compound & symmetry & system & theory & remark & near-Fermi-level density of states (DOS, window half-width ≈ 0.4 eV) [states/eV per atom] \\
\hline
rock-salt ZrN & Fm3̄m & phosphorus on the nitrogen site (P_N), 1 out of 16 & AM05 & - & 0.329 \\
β-tin Si & I4₁/amd & - & PBE+D3(BJ) & doubtful: the k-mesh, or the interpolation on it, may be too coarse & 0.374 \\
Al₂PdAg & Fm3̄m & silicon on the aluminum site (Si_Al), 25% Si-doped & revPBE & - & 0.277 \\
W & Im3̄m & neutral hydrogen in an interstitial position (Hᵢ), cell size N_atoms = 32 & DFT (PBE) & - & 0.464 \\
PbTa₃ & Pm3̄n & niobium on the tantalum site (Nb_Ta), 16.7% Nb-doped & revTPSS & doubtful & 0.898 \\
AlTi & C2/m & - & DFT (PBE) & - & 0.674 \\
PbGeCSi & R3m & - & DFT (r2SCAN) & - & 0.077 \\
NbMoSe4 & P-6m2 & Sb substituting for Se (next to 3 Nb), 1 in 16 & PBE+D3(BJ) & - & 0.381 \\